Ti-W compound TiW<sub>4</sub> in C2/m, monoclinic, (1 1 0)-oriented surface, d<sub>slab</sub> = 8.4 Å by PBE → calculated band-gap energy 0.00 eV
MgZn2S3 in P3m1, (11-20) surface, 5.8 Å film by PBEsol → calculated band-gap energy 2.64 eV
magnesium cadmium oxide Mg<sub>2</sub>CdO<sub>3</sub> in P-3m1, trigonal by HSE06@PBE → calculated band-gap energy 3.40 eV
Bi2Sb2SeSTe4, sheet by r²SCAN+rVV10 → calculated band-gap energy 0.93 eV
tungsten iron boride W<sub>2</sub>FeB<sub>2</sub> in Immm, orthorhombic, (1 0 0)-oriented surface, d<sub>slab</sub> = 6.3 Å by PBE (remark: doubtful) → calculated band-gap energy 0.00 eV
In6SbAs4P in Cm by RPBE → calculated band-gap energy 0.00 eV
cinnabar-type mercuric selenide, (10-10)-oriented surface, d<sub>slab</sub> = 13.5 Å by HSE06@PBE → calculated band-gap energy 1.78 eV [experimental value: bulk HgSe (F-43m): band gap = 0.0 eV (zero-gap material)]
Co-Ir compound CoIr<sub>3</sub> in Pm-3m, cubic by r²SCAN+rVV10 → calculated band-gap energy 0.00 eV